DFT results

DFT-HSE06 predicts that a vacant O site with NH introduced, located close to where amorphous SiO<sub>2</sub> meets amorphous InGaZnO<sub>4</sub> in model 2 (z = 0.5 Å into amorphous InGaZnO<sub>4</sub>, with z = 0 at interface 1) (remark: one site in one model; the passivant doesn't stay bonded at the defect; this method missed its lab check) has a Fermi contact coupling of 14N at the atom carrying the most spin, charge state +5 of 42.3 MHz.
DFT-HSE06 predicts that V_Ga near the interface of pseudomorphic Al<sub>0.5</sub>Ga<sub>0.5</sub>N on GaN(0001) (3.6-Å depth in GaN relative to interface 1, (0001) (Ga-polar) GaN face adjoining Al<sub>0.5</sub>Ga<sub>0.5</sub>N, bonded to 4 N atoms) (remark: one site in one model; this method missed its lab check) has a Fermi contact coupling of 14N at the atom carrying the most spin, charge state -1 of 18.8 MHz.
DFT-HSE06 gives a Ga vacancy near the interface of Al2SiO5 on GaN(0001) (6.1 Å into the GaN from interface 1, the Ga face, (0001), of GaN against Al2SiO5, at a site bonded to 4 N) (remark: one site in one model; this method missed its lab check) a Fermi contact coupling of 14N at the atom carrying the most spin, charge state 0 of 12.1 MHz.
DFT-HSE06 predicts that a Ga vacancy near the interface of HfO2 on GaN(0001) (6.1 Å into the GaN from interface 1, the Ga face, (0001), of GaN against HfO2, at a site bonded to 4 N) (remark: one site in one model; this method missed its lab check) has a Fermi contact coupling of 14N at the atom carrying the most spin, charge state -1 of 18.6 MHz.